crystal & symmetry & system & functional & remark & result \\
\hline
wurtzite AlN & No. 186 & silicon-yttrium pair (Si_Al–Y_Al), charge 0, spin 1/2, about C1 symmetry, nucleus: Al with 4 N at 1.88 to 1.90 Å, 3.12 Å from the atom with the most spin & HSE06 & the isotropic part lacks core polarization & isotropic hyperfine parameter a for ²⁷Al 55.1 MHz; ²⁷Al anisotropic hyperfine constant b (A∥ = a + 2b) 2.59 MHz \\
beta-Si3N4 & - & vacancy-hydrogen pair (V_Si–H_i), total spin moment of 1 μB in the -2 charge state and 0 μB in the -3 charge state & DD-r2SCAN & one charge is never the lowest (negative U); from an extrapolated curve; such barriers missed their lab check, and real ones can be far lower & classical barrier for hole capture at charge state -3 (configuration-coordinate diagram) 1.97 eV \\
H3O⁺-assisted cleavage of the Y–O bond by HF in water for the Y(OH)F(H2O)-OY(OH)2(H2O) cluster model of Y2O3 & - & 3 additional explicit water molecules, 1 M preassociated etchant, incoming ligand binds to the metal first & ωB97M-V/C-PCM//B3LYP-D4 & this method missed its lab check; includes the metal's uptake of water; the metal may hold too few waters; forms with a further bridge, which can be much lower, were left out & G_rel of the reactant complex (RC) at 25 °C, with the infinitely separated reactants set to zero -252.0 kJ/mol; G_rel of the product complex (25 °C, reference: infinitely separated reactants) -270.2 kJ/mol \\
Ni(C2H4)(CO)⁻ formation through loss of neutral CO in DEA to gaseous Ni(C2H4)(CO)2 & - & - & CCSD(T)//ωB97X-D3(BJ) & not checked against measurements; some of this molecule's thresholds have a large triples correction; spin-contaminated & thermodynamic threshold (T = 0 K) 1.32 eV \\
OH-covered monoclinic HfO2(-111) (2.3 terminal OH nm⁻², 2.3 bridging OH nm⁻²) & - & band of the O-H stretch of OH bonded to Hf (one mode per cell) at the reacting site before the step O-H* + SiCl4 → O-SiCl3* + HCl, 1.3 nm² surface cell & r2SCAN+rVV10 & - & mean length of the bonds involved in the stretch 0.961 angstrom; Cartesian harmonic force constant k coupling the two atoms along their bond 49.7 eV/Å² \\
[WO4]²⁻(aq) + C6H5NO2(aq) ⇌ [WO3(C6H4NO2)(OH)]²⁻(aq) & - & ligand, in any protonation state: picolinate & LC-ωPBE-D3(BJ)/SMD//B3LYP-D4 with no outer waters & not checked against measurements, and ωB97M-V/SMD's mean absolute error on binding constants is 9.3 log units & log10(K_eq) at T = 25 °C 1.1 \\
In-Ga-Zn oxide (amorphous, 1:2:1 metal atomic ratio) & - & O atom (neighbours Ga at 1.75 Å (which has 3 O), Zn at 1.98 Å (4 O), In at 2.25 Å (6 O); 3.41 Å from the defect) at an O vacancy (charge +2; the missing O was bonded to 2 In and 1 Ga; nearest metals Ga at 2.4 Å, In at 2.4 Å, In at 2.4 Å, Zn at 3.0 Å and In at 3.6 Å), broadened by 1 eV, energy scale aligned to the experimental peak of ZnO & r2SCAN with a full core hole & not checked against measurements; a learned potential made the glass & O K-edge XANES peak height (absolute cross section, peak 1 of 4) 0.55 Mb; O K-edge absorption cross section at the 2nd of 4 peaks 1.04 Mb; σ_peak (O K-edge XAS, peak 3 of 4) 0.74 Mb; O K-edge absorption cross section at the 4th of 4 peaks 0.36 Mb \\
silicon vacancy near the interface between SiO2 and Si0.75Ge0.25(110) strained to the Si lattice & - & in the Si0.75Ge0.25, 2.6 Å away from interface 2, site bonded to 2 germanium and 2 silicon atoms & HSE06 & one site in one model & total spin magnetic moment (q = -2) 0.00 Bohr magnetons; shortest Si-Si distance across the vacancy in charge state -2 2.62 angstrom \\
F-terminated m-ZrO2(-111) (18.0 F nm⁻²) & - & reaction ZrCl4* → Zr vacancy + ZrCl4(g) at a top Zr atom (originally bonded to 6 F; already out on the surface, 6.4 Å from its lattice site), surface: rebuilt, cell area: 1.33 nm² & HSE06-D3(BJ)//r2SCAN+rVV10 & not checked against measurements; a state may be metastable; the surface has many rebuilt forms, and lower ones may exist; the surface is metastable, as it has a lower form & desorption energy of the volatile etch product 2.19 eV \\
a shorted capacitor of tetragonal (P42/nmc) Hf0.5Zr0.5O2 (100) between Rh(110) electrodes & - & 8 cation planes thick, ordered alloy, clamped to the polar phase's lattice, pseudocubic indices, fourfold axis in the plane along the polar phase's long axis, fcc Rh strained to fit the film, abrupt single-domain model, planes counted from an interface, mean of both sides & r2SCAN+rVV10 & not checked against measurements; the film didn't stay uniform, so its phase and any polarization are only the starting ones & N(E_F) in cation plane 1 0.0815 per eV per cation; N(E_F) in cation plane 2 0.00465 per eV per cation; N(E_F) in cation plane 3 0.00040 per eV per cation; N(E_F) in cation plane 4 3.2e-05 per eV per cation \\
a Si dangling bond (backed by two Si and one Ge) near the interface of HfO2/SiO2 on Si0.75Ge0.25(001) strained to Si & - & 0.4 Å into the Si0.75Ge0.25 from interface 1, the upper (001) face of Si0.75Ge0.25 against SiO2, total charge 0, reaction: Si-H + H2O → Si-OH + H2 & r2SCAN+rVV10 & one path at one site in one model; not checked against measurements & reactant-state energy measured from the neutral passivated site and a gas-phase H2O molecule at infinite separation -1.84 eV \\
bixbyite Sc2O3 & - & zirconium-hydrogen pair (Zr_Sc–H_i), lowest-energy configuration for each charge state & r2SCAN & the pair may not be bound; not checked against measurements & minimum principal component of the elastic dipole tensor, charge state +2, Fermi level at the valence band maximum (positive for expansion) 3.7 eV; elastic dipole tensor, middle principal component, q = +2, E_F at VBM, positive if the defect expands the lattice 6.1 eV; largest eigenvalue of the defect force-dipole tensor at charge +2, with the Fermi level at the valence band edge (positive when the defect expands the lattice) 8.3 eV \\
4H-SiC & - & complex of a vanadium substitutional on silicon and a carbon monovacancy, on the hexagonal C and hexagonal Si sites, net moment 2 μB at charge +1 and 1 μB at charge 0 & r2SCAN & the spin is unsure; from an extrapolated curve; such barriers missed their lab check, and real ones can be far lower & classical electron capture barrier at charge +1 from the configuration coordinate diagram 0.66 eV \\
antipolar orthorhombic (Pbca) ZrO2 with Al on 12.5% of the cation sites and compensating vacancies on 3.12% of the O sites & - & clamped to the polar phase's (111) plane at 0% biaxial strain, in its own lowest orientation, one quasi-random Zr28Al4O62 cell & r2SCAN+rVV10 & - & ECN(Al) 5.0; d_mean(Al), bond length 1.897 angstrom; ECN(Zr) 6.6; d_mean(Zr), bond length 2.140 angstrom; ECN(O) 3.2; d_mean(O), bond length 2.101 angstrom \\
Si0.5Ge0.5(100) (2×1) reconstruction with one Cl on each atom of the dimers & - & etch step (*Si)2SiCl2 + Cl(g) → (*Si)SiCl3 + *Si• (Cl• breaking the Si-Si back bond; once the site has reacted with 1 Cl2), one Si whose initial neighbour distances are Cl 2.04, Cl 2.06, Si 2.33, Si 2.34 Å, in a 1.22 nm² cell & HSE06-D3(BJ)//r2SCAN+rVV10 with a ωB97M-V cluster correction & not checked against measurements; includes the strain of a crowded layer; one random arrangement of the alloy; without the halogen atom's spin-orbit coupling & adsorption energy of the unreacted molecule (negative = exothermic) -0.25 eV \\
the reaction Hf(N(CH3)2)3(Cp)* → Hf(N(CH3)2)3* + (Cp)* on Hf/N-terminated HfN(100) & - & - & RPBE//rev-vdW-DF2 & a much lower path may exist; only an estimate, as no saddle converged & apparent activation barrier, referenced to the gas-phase reactant 1.77 eV \\
pristine (110) facet of GaP & - & reaction NH3(g) → NH2* + H* (dissociative adsorption; NH2 goes to the Ga atom and H to the P atom) at two bonded surface atoms (bare Ga and bare P), cell area 1.25 nm² & r2SCAN+rVV10 & not checked against measurements & energy of adsorption of the unreacted species (exothermic taken as negative) -1.46 eV; product energy relative to the isolated reactants -0.51 eV \\
gaseous PMe2(NEtMe) & - & name: (ethylmethylamino)dimethylphosphine & CCSD(T)//ωB97X-D3(BJ) & not checked against measurements & vertical ionization energy 8.21 eV; adiabatic ionization potential 7.16 eV \\
cubic MgO & No. 225 & gallium-nitrogen pair (Ga_Mg–N_O), q = +1, S = 1/2, approximately C_2v symmetry & HSE06 & - & net unpaired spin on all gallium atoms combined -0.01 electrons; net unpaired spin on all magnesium atoms combined 0.06 electrons; net unpaired spin on all nitrogen atoms combined 0.79 electrons; net unpaired spin on all oxygen atoms combined 0.16 electrons \\
β-Ga2O3 & C2/m & Ca on Ga's site next to a vacancy of Ga, on the Ga site with 4 O neighbours at a mean 1.84 Å and the Ga site with 4 O neighbours at a mean 1.84 Å, net spin 3 μB at charge +3 and 4 μB at charge +2 & HSE06 & it has rearranged away from the named sites; the same atoms are lower as another defect; the spin is unsure; one charge is never the lowest (negative U); one vibration describes it poorly; the host also self-traps holes; such barriers missed their lab check, and real ones can be far lower & classical barrier for hole capture at charge state +2 (configuration-coordinate diagram) 0.75 eV \\
bare α-Al2O3(1-102) & - & ordered monolayer of the thiol C18H38S (R-SH → RS* + H*, R = octadecyl, H* on a surface anion) & BEEF-vdW on rev-vdW-DF2 geometries & not checked against measurements; a small difference, which magnifies errors & grafting energy per additional molecule between grafting densities of 2.74 and 4.11 nm⁻² (negative = favourable) -2.0 eV \\
CdI2-type HfS2 & - & selenium substitutional on sulfur & HSE06 & - & only stable charge state q 0.00 e \\
h-BN & P63/mmc & Mg on B's site next to N on B's site, at the measured lattice, charge 0, C1 symmetry, atom: the defect's N, with 3 N as neighbours & PBEsol & - & highest single-atom vibrational wavenumber with all other atoms frozen 1105 cm⁻¹ \\
vertical stack of monolayer PtSe2 (top) and polar monolayer CuGaP2Se6 (bottom) & - & √3×√3/1×1 supercell, twist angle 30°, polar layer strained to match, its polarization pointing toward PtSe2, which is on its Cu side & optB86b-vdW & not checked against measurements & CBO (PtSe2 CBM minus polar-layer CBM) 0.099 eV; conduction band minimum of PtSe2 relative to the vacuum level below the polar layer -4.823 eV \\
amorphous In-Ga-Zn oxide (In:Ga:Zn = 1:4:1) & - & O vacancy holding one H (charge 0; as H on metal; the missing O was bonded to 1 In and 2 Ga; nearest metals Ga at 1.7 Å, In at 2.2 Å, Ga at 2.9 Å, Ga at 3.2 Å and Ga at 3.6 Å) & HSE06 & not checked against measurements; a learned potential made the glass; it may ionize in a larger cell & energy relative to the average of the two neighboring charge states (positive if this form is never stable) 1.05 eV \\
alpha-Ta & - & diffusion of the Zr_Ta-V_Ta complex, path: the lowest for long-range travel & PBEsol & this method missed its lab check & migration volume ΔV_m = ∂E_m/∂P 0.6 Å^3; lowest slope of migration energy vs. tensile biaxial strain in the (110) plane among hop orientations -35 meV/%; dE_m/dε for in-plane biaxial strain, (110) plane (ε > 0 in tension, max. over orientations) 38 meV/%; lower limit over orientations of the slope of hopping barrier versus tensile strain, uniaxial loading along [100] -8 meV/%; maximum strain derivative of the migration barrier over orientations, uniaxial stress along [100] (tensile strain positive) 9 meV/% \\
gaseous Co(NH2)(iPr-amd) & - & name: amido(N,N'-diisopropylacetamidinato)cobalt & G0W0@ωB97X-D3(BJ)//ωB97X-D3(BJ) & not checked against measurements & binding energy of occupied level 19, counted from the highest, with levels of like energy grouped 12.5 eV; binding energy of occupied level 20, counted from the highest, with levels of like energy grouped 12.6 eV; binding energy of occupied level 21, counted from the highest, with levels of like energy grouped 12.7 eV; binding energy of occupied level 22, counted from the highest, with levels of like energy grouped 12.8 eV; binding energy of occupied level 23, counted from the highest, with levels of like energy grouped 12.8 eV; binding energy of occupied level 24, counted from the highest, with levels of like energy grouped 13.3 eV \\
O-doped BAs (F-43m, 3.12% of As sites substituted, 1.1×10²¹ cm⁻³) & - & periodic impurities in the neutral charge state, lattice vectors from r2SCAN before doping, defect point group C_2v, SOC off & r2SCAN & not checked against measurements; another form is close in energy, and other methods may prefer it & computed average energy above E_V of the second-lowest majority-spin defect band in the gap 0.74 eV; computed lower edge of the second-lowest majority-spin in-gap impurity band relative to the valence band maximum 0.56 eV; computed top of the second-lowest majority-spin impurity band in the gap above the valence band edge 0.94 eV; filling of the second-lowest majority-spin impurity band in the gap 0.0 %; on-site O contribution to the second-lowest majority-channel impurity band in the forbidden gap 4 %; fraction of the second-lowest majority-spin in-gap impurity band localized on the neighbors of O 51 % \\
adsorbate-free Ir(111) & - & N atom (bonded to H and 2 C, and to Ir of the surface) of intact adsorbed HNEtMe, at a coverage of 0.98/nm² & PBEsol ΔSCF on r2SCAN+rVV10 geometries & its lab check passed, but had no case like this & N 1s BE (vs. E_F, one-point calibration to experiment) 399.81 eV \\
vitreous GeO2 & - & one H2 molecule, at rest in the lowest-energy site of one cell, centered 2.91 Å from the nearest atom of the pristine glass, shortest contact H–O 2.69 Å & r2SCAN+rVV10 & a learned potential made the glass & total Bader charge of the molecule 0.01 e; molecular bond length 0.747 angstrom; largest shift in position of a host atom 0.06 angstrom; deformation energy of the glass 0.01 eV \\
Si–O bond cleavage in Si(OSiH3)(OH)2-OSiH3 (a cluster model of SiO2) by H3PO4 in aqueous solution & - & 4 additional explicit water molecules, 1 M etchant, associative mechanism & ωB97M-V/SMD//B3LYP-D4 & this method missed its lab check & E_elec(PC) rel. to isolated reactants -43.6 kJ/mol \\
gaseous (CF3)2CHOH & - & name: hexafluoroisopropanol & binary-encounter-Bethe (BEB) theory on G0W0 levels//ωB97X-D3(BJ) & this method missed its lab check & maximum total ionisation cross section by electron impact 13.4 Å² \\